Calculated properties

According to r²SCAN, Sr3CaAl4O10 [P1] (remark: doubtful: the cell and its end members may not have kept one structure) has a Ca$_{2}$Al$_{2}$O$_{5}$–Sr$_{2}$Al$_{2}$O$_{5}$ mixing energy (Ima2 endmembers as reference) of 2.975 meV per atom.
According to AM05, the strontium calcium aluminum oxide SrCaAl$_{2}$O$_{5}$ [No. 8] (remark: doubtful: it includes the strain energy of another functional's geometry) has a Ca$_{2}$Al$_{2}$O$_{5}$–Sr$_{2}$Al$_{2}$O$_{5}$ mixing energy (Ima2 endmembers as reference) of 13.22 meV per atom.